Computed values

Calculations on the bond-breaking step RuO₄* → RuO₃* + O* on silicon-precovered ruthenium (0001), 11.8 Si nm⁻² (cell cross-section 1.02 nm^2) with rev-vdW-DF2 (remark: the layer has a lower arrangement that the search missed; the barrier may be too high, as the path starts above the reactants' lowest state; the saddle has no imaginary mode on a rigid slab; the surface itself rearranges; the layer rearranges into a lower form than its reference) yield a Ru-O distance in the transition state (breaking bond) of 2.53 Å, a net Bader charge on the adsorbate in the transition state of -5.15 e and a zero-point correction to the forward barrier of -0.03 eV.